DD-r2SCANH run on H4Hg2N2BrCl (space group #25) finished: computed lowest direct band-gap energy E_dir = 4.575 eV
HSE06+D3 run on C4H12Sb10S8 (space group P-1), at 2 GPa finished: computed lowest direct band-gap energy E_dir = 1.539 eV
GW (G0W0@r2SCAN) run on AlLaSe2 (space group #8), at 3 GPa (remark: doubtful) finished: computed lowest direct band-gap energy E_dir = 1.666 eV
SCAN run on tetragonal calcium tungsten oxide finished: computed lowest direct band-gap energy E_dir = 4.541 eV